Calculated properties

r²SCAN gives monoclinic Sc4GeSe3 (space group P2/c) (-3% (001) biaxial strain) a longest distance from Sc to its first shell of neighbours of 2.790 Å and a strain normal to the (001) plane of 2.609 %.